First-principles data

CaLa₂InO in P2/m, no. 10, aluminum atom occupying an indium lattice site (Al_In), site fraction 1/6 by HSE06 => density of states within about 0.4 eV of the Fermi level 0.418 states/eV per atom
InAl3N2As2 in P3m1, (11-20) surface, 3.6 Å film by GGA-PBEsol => mean distance to the nearest neighbour 2.056 Å, distance between the film's outermost nuclei 2.821 Å, shortest distance between two atoms 1.799 Å
Ti₅Al₂C₂N in R-3m, no. 166, neutral aluminum vacancy (V_Al), 40-atom host supercell by r2SCAN+D3(BJ)-ATM => density of states within about 0.4 eV of the Fermi level 0.443 states/eV per atom
Mg₃In₂SnO₈ in Cm, no. 8 by rev-vdW-DF2 => computed widest gap near the Fermi level 1.476 eV, computed gap between filled and empty levels 1.476 eV
BaV₂CoO₈ in P-3, no. 147, (10-10) facet, 4.5 Å thick film by r²SCAN => ionization potential 7.57 eV
BaCaSi in Pnma, no. 62, (1 0 0) facet, 12.7 Å thick film by GGA-PBEsol => surface energy 0.90 J/m²
Pd₃Te₄ in Fd-3m, no. 227, sulfur atom occupying a tellurium lattice site (S_Te), doped with 12.5% sulfur by vdW-DF3-opt1 => density of states within about 0.4 eV of the Fermi level 0.575 states/eV per atom
Au2InSn, (11-20) film, about 8 Å thick (on the ordered crystal's own axes), with Bi for the outermost In by GGA-PBEsol => work function 4.17 eV